Calculations on conduction-band electrons in orthorhombic LiGaS2 (lithium gallium disulfide) [Pna2_1] with HSE06 + spin-orbit coupling yield a Seebeck coefficient at 300 K (doping 1e+18 per cm³) of -368 μV/K, a Seebeck coefficient at 300 K (doping 1e+19 per cm³) of -182 μV/K, a Seebeck coefficient at 300 K (doping 1e+20 per cm³) of -75 μV/K and a Seebeck coefficient at 300 K (doping 1e+21 per cm³) of -68 μV/K.
With PBEsol, we obtain for orthorhombic Co6Ge2B [Amm2] a plasma energy (carriers by spin, each) of 1.4 eV, a states at Fermi level (carriers by spin, each) of 0.51 per eV per atom, an electron phonon coupling lambda (carriers by spin, each) of 0.56 and a transport electron phonon coupling (carriers by spin, each) of 0.69.
Calculations on triclinic CrTiO3 [P1] with r²SCAN+U and HSE06 yield a largest shear thickness coupling k2 of 3.2 %, a largest clamped film e31f of 0.87 C/m² and a largest harvesting figure of 6.2 GPa.
With r2SCAN, we obtain for CrB-type molybdenum monoboride an electron phonon coupling lambda of 0.57, a three lowest branches share of lambda of 42 %, a superconducting temperature of 4.3 K, a superconducting temperature anisotropic of 4.7 K, a superconducting temperature by McMillan's formula of 4.8 K and a superconducting temperature by Allen and Dynes formula of 4.9 K.
With r2SCAN, we obtain for monoclinic TiSnO4 [Cm] a calculated least direct gap with spin-orbit coupling of 2.43 eV.
With r2SCAN, we obtain for tetragonal TiSn2O6 [P4_2/mnm] (300 K) a lattice thermal conductivity (a) of 18 W/(m K), a lattice thermal conductivity (b) of 18 W/(m K) and a lattice thermal conductivity (c) of 21 W/(m K).
With r2SCAN, we obtain for the Ba 3d core level of orthorhombic BaZnF4 (barium zinc fluoride) [Cmc2_1] (reference: barium, in space group 229) a binding energy from the valence band top of 777.82 eV, a binding energy shift of -2.68 eV, an initial state part of the shift of -5.49 eV and a screening part of the shift of 2.81 eV.
With r²SCAN+rVV10, we obtain for monoclinic Mg2Sn2AsP3 [C2] a vibrational free energy (50 K) of 40 meV/atom, a vibrational free energy (100 K) of 37 meV/atom, a vibrational free energy (200 K) of 21 meV/atom, a vibrational free energy (298 K) of -5 meV/atom, a vibrational free energy (600 K) of -126 meV/atom and a vibrational free energy (1000 K) of -344 meV/atom.
Calculations on monoclinic Ag2HgGeSeS3 [Cm] with r2SCAN (remark: signs depend on the cell's orientation) yield a piezoelectric strain coefficient (d31) of 3.2 pC/N, a piezoelectric strain coefficient (d32) of -2.5 pC/N, a piezoelectric strain coefficient (d33) of -0.3 pC/N and a piezoelectric strain coefficient (d35) of 1.0 pC/N.
Calculations on triclinic Ca2MgFe(CO3)4 [P-1] (600 K) with r²SCAN+U yield a lattice thermal conductivity (a) of 2.5 W/(m K), a lattice thermal conductivity (b) of 2.0 W/(m K) and a lattice thermal conductivity (c) of 2.2 W/(m K).
Calculations on SrNiSi2O6 [C2/c] with r²SCAN+U yield a percent change of axes for 1 percent of volume (a) of 0.35, a percent change of axes for 1 percent of volume (b) of 0.38 and a percent change of axes for 1 percent of volume (c) of 0.31.
With r2SCAN, we obtain for double perovskite Ba2ZnUO6 (remark: has imaginary modes) an electronic permittivity of 4.51, an ionic permittivity of 17.0, a refractive index of 2.12, a birefringence of 0.000, a reflectance below the gap of 0.129 and an electronic polarisability of 19.1 Å³ per formula unit.
With r2SCAN, we obtain for FeNi8 [I4/mmm] a vibrational free energy (50 K) of 40 meV/atom, a vibrational free energy (100 K) of 38 meV/atom, a vibrational free energy (200 K) of 26 meV/atom, a vibrational free energy (298 K) of 3 meV/atom, a vibrational free energy (600 K) of -108 meV/atom and a vibrational free energy (1000 K) of -313 meV/atom.
With r2SCAN, we obtain for orthorhombic RbAuO2 [Cmcm] (600 K) a lattice thermal conductivity within one 100 nm grain (a) of 0.35 W/(m K), a lattice thermal conductivity within one 100 nm grain (b) of 0.71 W/(m K) and a lattice thermal conductivity within one 100 nm grain (c) of 4.8 W/(m K).
Calculations on α-diterbium trisulfide (300 K) with r2SCAN yield a lattice thermal conductivity of 2.6 W/(m K), an isotopically pure lattice thermal conductivity of 2.6 W/(m K), a lattice thermal conductivity in 100 nm grains of 2.0 W/(m K), a lattice thermal diffusivity of 1.5 mm²/s, an isochoric heat capacity of 1.76 MJ/(m³ K) and a heat capacity weighted anharmonic linewidth percent of frequency of 2.2.
Calculations on rhombohedral CaHfN2 [R-3m] with r2SCAN yield a highest polar longitudinal frequency of 612 cm-1.